MgTiCo4B4 (P4/mmm)
functional: r²SCAN
formation energy: -0.35 eV per atom

LiEuInS3 (Cmcm)
functional: r²SCAN+rVV10
formation energy: -1.42 eV per atom

AgScP2Se6 (P-31c)
functional: HSEsol
formation energy: -0.65 eV per atom

RhUTe (I4/mmm)
functional: PBE
formation energy: -0.46 eV per atom

Hf5Sn3N (P63/mcm)
functional: PBEsol
formation energy: -0.80 eV per atom

TlNbF6 (R-3)
functional: r²SCAN
formation energy: -3.10 eV per atom

Fr3AuSn4 (P-4m2)
functional: r²SCAN
formation energy: -0.33 eV per atom

zircon-type lutetium arsenate
functional: HSE06
formation energy: -2.46 eV per atom

Cs2CdSnPo4 (I-42m)
functional: r²SCAN+rVV10
formation energy: -0.66 eV per atom

ScAl(OH)6 (Pc)
functional: r²SCAN+rVV10
formation energy: -1.98 eV per atom

Li3Cr2O5 (C2)
functional: r²SCAN
formation energy: -2.32 eV per atom

Ba2YBiO6 (C2/m)
functional: r²SCAN
formation energy: -2.67 eV per atom

CaAu2Ge2 (I4/mmm)
functional: PBE
formation energy: -0.45 eV per atom

NiRhO(PO4) (C2/c)
functional: r²SCAN+U
formation energy: -1.72 eV per atom

CsNaBe2O3 (P-1)
functional: r²SCAN+rVV10
formation energy: -2.30 eV per atom

MgV2O6 (magnesium metavanadate) (I4/mmm)
functional: r²SCAN
formation energy: -2.62 eV per atom
experiment: MgV2O6 (C2/m): formation enthalpy = -2200.5 kJ/mol (298 K)